MgCdTe2 (R3m, #160), (11-20) slab, d_slab = 9.2 Å
functional: HSE06
electron affinity χ: 3.3 eV

Ti8CN3 (C222, #21)
functional: PBE
density of states N(E) averaged over approximately EF ± 0.4 eV: 0.511 states/eV per atom

Ge7C (P-43m)
functional: PBE
density of states N(E) averaged over approximately EF ± 0.4 eV: 0.131 states/eV per atom
modulus of rigidity (Hill average): 47.11 GPa
VRH-averaged elastic modulus E: 116.5 GPa
highest zone-center phonon frequency of the computed cell: 477.8 cm-1
alloy formation energy referenced to the Fd-3m phases of germanium and carbon: 304.6 meV per atom
Voigt-Reuss-Hill Poisson ratio ν_VRH: 0.237

InGa3P3As (P1, #1), neutral In interstitial, 32-atom cell, chemical potentials of the pure elements
functional: PBEsol
formation enthalpy: 4.1 eV

orthorhombic NiGe (Pnma), (100) surface, 5.4 Å film
functional: PBEsol
density of states N(E) averaged over approximately EF ± 0.2 eV: 0.684 states/eV per atom

SnGeSi4N8 (Pm, #6), neutral N-on-Si antisite defect (site 4 of 4), 28 atoms per supercell
functional: PBE
average outward breathing displacement of the defect's nearest neighbours: -0.116 angstrom
largest displacement magnitude among host-lattice atoms: 0.675 angstrom

Ta2O5 (Cmmm)
functional: HSE06@PBE
theoretical energy gap: 4.0 eV
experiment: Ta2O5 (phase not stated): band gap 4.0 eV (approximate)

A-type Y2O3 (P-3m1, #164), (11-20) slab, d_slab = 3.7 Å
functional: PBE
electron affinity χ: 1.8 eV
experiment: Y2O3 (Ia-3): electron affinity 1.84 eV

3R-CaSi2 (R-3m, #166), Si-site As, 1 of 32 replaced
functional: PBEsol
remark: doubtful
density of states N(E) averaged over approximately EF ± 0.4 eV: 0.260 states/eV per atom

Ga2SbBi (R3m, #160), neutral missing Bi atom, 28 atoms per supercell
functional: PBE
average outward breathing displacement of the defect's nearest neighbours: -0.411 angstrom
largest displacement magnitude among host-lattice atoms: 0.758 angstrom

YAlN2 (R-3m, #166), Y-site Zn, 1 of 7 replaced
functional: PBE0
theoretical largest gap near EF: 2.192 eV
theoretical E_gap (HOMO-LUMO): 0.000 eV

Hf2SiAs3 (P-4m2, #115)
functional: LDA
density of states N(E) averaged over approximately EF ± 0.4 eV: 0.298 states/eV per atom

IrAgSi2 (Pmn2_1, #31), (100) slab, d_slab = 7.1 Å
functional: rev-vdW-DF2
theoretical energy gap: 0.0 eV

zinc-blende InSb (F-43m), (110) surface, 7.0 Å film
functional: PBE
E_vac − E_VBM: 4.6 eV
experiment: ionisation energy 4.77 eV (single crystal, (110) face, 300 K, p-type, 5e14 cm-3, photoelectric emission)

α-cristobalite GeO2 (P4_12_12, #92), (001) slab, d_slab = 5.5 Å
functional: PBE
E_vac − E_VBM: 8.1 eV

AlGaP2 (P-4m2, #115), neutral missing Ga atom, 32-atom cell, chemical potentials of the pure elements
functional: PBEsol
formation enthalpy: 4.7 eV